1. Y2TaC2 (C2/c): r2SCAN unscreened Drude ħω_p 2.45 eV, smallest principal Drude plasma energy ħω_p 2.21 eV, lowest bulk plasmon energy 15.52 eV, αs (opaque sample) 57 %, light transmittance τv of a 10 nm layer 46 %, spectral extent of optical hyperbolicity 0.00 eV
2. Ca2Cu5Ga5 (Pmmm, no. 47): r2SCAN unscreened Drude ħω_p 5.24 eV, smallest principal Drude plasma energy ħω_p 4.56 eV, lowest bulk plasmon energy 13.55 eV, localised surface plasmon Q factor (−ε1/ε2) for 633 nm light 0.35, αs (opaque sample) 32 %, light transmittance τv of a 10 nm layer 24 %